{"formula": "MgCdSe2", "sg": "Cm", "xc": "PET-OMat-S (machine-learned potential)", "highest zone-center phonon frequency of the computed cell [cm-1]": 280.4, "ΔE_mix vs. F-43m CdSe and F-43m MgSe [meV per atom]": 0.930}
{"formula": "InS6Y3", "sg": "No. 146", "xc": "evGW@r2SCAN", "computed band gap [eV]": 3.56}